Calculated properties

compound & space group & method & Zr 4d electron count per atom (filled states) & occupied Zr 4d band centre relative to E$_{F}$ [eV] & Rh 4d electron count per atom (filled states) & occupied Rh 4d band centre relative to E$_{F}$ [eV] & Si 3p electron count per atom (filled states) & occupied Si 3p band centre relative to E$_{F}$ [eV] \\
\hline
ZrRhSi & P2$_{1}$/m & DFT (r2SCAN) & 3.1 & -2.37 & 8.3 & -2.97 & 2.9 & -3.40 \\